First-principles data

Calculations on Cs2InBiI6 [R3] with PBEsol yield a direction-averaged hole mass mh (harmonic mean) of 0.056 m_0.